First-principles data

alpha-cristobalite SiO2 (101) surface carrying 4.9 × 10¹⁴ single silanols/cm², band of the Si-O stretch of OH bonded to Ru and Si (one mode per cell) at the reacting site after the step O-Ru(C5H5)* + H2O → O-Ru(OH)* + CpH (earlier: RuCp2 binds at O-H and loses Cp as CpH), 1.6 nm² cell by r2SCAN+rVV10 (remark: not checked against measurements; the product may have lower forms) -> out-of-plane IR intensity per cell 10 km/mol